Crystal	Symmetry	measured	Theory	Remark	Result
CsYZnTe3	Cmcm	-	r²SCAN+rVV10	-	frequency of the highest phonon mode 203 cm^-1; ω_LO,max at Γ 203 cm^-1; average phonon frequency ⟨ω⟩ 101 cm^-1; Debye temperature θ_D from the average phonon frequency 193 K; width of the widest forbidden frequency range between phonon bands 0 cm^-1; zero-point energy 18.8 meV/atom
tetragonal MgO20Ru4Sr10	I4/m	-	r2SCAN	-	frequency of the highest phonon mode 933 cm^-1; ω_LO,max at Γ 933 cm^-1; average phonon frequency ⟨ω⟩ 298 cm^-1; Debye temperature θ_D from the average phonon frequency 572 K; width of the widest forbidden frequency range between phonon bands 18 cm^-1; zero-point energy 55.5 meV/atom
trigonal FeO6TeY	P-31c	-	r²SCAN+U	-	frequency of the highest phonon mode 731 cm^-1; average phonon frequency ⟨ω⟩ 381 cm^-1; Debye temperature θ_D from the average phonon frequency 730 K; width of the widest forbidden frequency range between phonon bands 18 cm^-1; zero-point energy 70.8 meV/atom; mass-specific isochoric heat capacity at 298 K 0.452 J/g·K
δ-germanium disulfide	I4_1/acd	GeS2 (amorphous): Debye temperature 170 K (low-temperature limit)	r²SCAN+rVV10	-	frequency of the highest phonon mode 435 cm^-1; average phonon frequency ⟨ω⟩ 238 cm^-1; Debye temperature θ_D from the average phonon frequency 457 K; width of the widest forbidden frequency range between phonon bands 128 cm^-1; zero-point energy 44.3 meV/atom; mass-specific isochoric heat capacity at 298 K 0.478 J/g·K
Fe2AlB2	Cmmm	-	r2SCAN	-	frequency of the highest phonon mode 917 cm^-1; average phonon frequency ⟨ω⟩ 415 cm^-1; Debye temperature θ_D from the average phonon frequency 796 K; width of the widest forbidden frequency range between phonon bands 60 cm^-1; zero-point energy 77.2 meV/atom; mass-specific isochoric heat capacity at 298 K 0.558 J/g·K
monoclinic Cd2H2O6S	C2/c	-	r2SCAN	-	frequency of the highest phonon mode 3674 cm^-1; ω_LO,max at Γ 3674 cm^-1; average phonon frequency ⟨ω⟩ 645 cm^-1; Debye temperature θ_D from the average phonon frequency 1236 K; width of the widest forbidden frequency range between phonon bands 2473 cm^-1; zero-point energy 119.9 meV/atom
EuH2	Pnma	-	r2SCAN	-	frequency of the highest phonon mode 1125 cm^-1; ω_LO,max at Γ 1125 cm^-1; average phonon frequency ⟨ω⟩ 583 cm^-1; Debye temperature θ_D from the average phonon frequency 1118 K; width of the widest forbidden frequency range between phonon bands 470 cm^-1; zero-point energy 108.4 meV/atom
hexagonal CsH4LiN2	P6_222	-	r2SCAN	-	frequency of the highest phonon mode 3497 cm^-1
Bi2MnTiO6	R3	-	r²SCAN+U	-	frequency of the highest phonon mode 671 cm^-1; ω_LO,max at Γ 671 cm^-1; average phonon frequency ⟨ω⟩ 295 cm^-1; Debye temperature θ_D from the average phonon frequency 565 K; width of the widest forbidden frequency range between phonon bands 16 cm^-1; zero-point energy 54.8 meV/atom
monoclinic C4H14Cl4HgN2	P2_1/c	-	r²SCAN+rVV10	-	frequency of the highest phonon mode 3349 cm^-1; ω_LO,max at Γ 3349 cm^-1; average phonon frequency ⟨ω⟩ 1177 cm^-1; Debye temperature θ_D from the average phonon frequency 2258 K; width of the widest forbidden frequency range between phonon bands 1357 cm^-1; zero-point energy 218.9 meV/atom
orthorhombic MnO8SbTi2	Cmmm	-	r²SCAN+U	-	frequency of the highest phonon mode 785 cm^-1; average phonon frequency ⟨ω⟩ 394 cm^-1; Debye temperature θ_D from the average phonon frequency 757 K; width of the widest forbidden frequency range between phonon bands 0 cm^-1; zero-point energy 73.4 meV/atom; mass-specific isochoric heat capacity at 298 K 0.547 J/g·K
Rb3CoO2	Pnma	-	r2SCAN	-	frequency of the highest phonon mode 754 cm^-1; ω_LO,max at Γ 754 cm^-1; average phonon frequency ⟨ω⟩ 177 cm^-1; Debye temperature θ_D from the average phonon frequency 339 K; width of the widest forbidden frequency range between phonon bands 373 cm^-1; zero-point energy 32.9 meV/atom
orthorhombic CuRb2S4Ta	Fddd	-	r²SCAN+rVV10	-	frequency of the highest phonon mode 439 cm^-1; average phonon frequency ⟨ω⟩ 173 cm^-1; Debye temperature θ_D from the average phonon frequency 333 K; width of the widest forbidden frequency range between phonon bands 142 cm^-1; zero-point energy 32.3 meV/atom; mass-specific isochoric heat capacity at 298 K 0.338 J/g·K
monoclinic IrMoO6	P2_1/c	-	r2SCAN	has imaginary modes; may be too low, without LO-TO splitting	frequency of the highest phonon mode 964 cm^-1
tetragonal AgAlMg2Te4	I-42m	-	r²SCAN+rVV10	-	frequency of the highest phonon mode 326 cm^-1; ω_LO,max at Γ 326 cm^-1; average phonon frequency ⟨ω⟩ 153 cm^-1; Debye temperature θ_D from the average phonon frequency 293 K; width of the widest forbidden frequency range between phonon bands 97 cm^-1; zero-point energy 28.4 meV/atom
rhombohedral scandium fluoride	R-3c	-	r2SCAN	-	frequency of the highest phonon mode 671 cm^-1; ω_LO,max at Γ 671 cm^-1; average phonon frequency ⟨ω⟩ 278 cm^-1; Debye temperature θ_D from the average phonon frequency 534 K; width of the widest forbidden frequency range between phonon bands 110 cm^-1; zero-point energy 51.8 meV/atom